- cubic SrF2(111)/tetragonal TlInSe2(100) interface: r2SCAN+rVV10 work of separation 0.244 J/m², shortest distance across 3.22 Å, interface dipole -0.112 eV
- tetragonal CuAlSe2(101)/tetragonal InGaAs2(100) [zincblende (110)] interface: r2SCAN+rVV10 work of separation 0.752 J/m², shortest distance across 2.46 Å, interface dipole 0.624 eV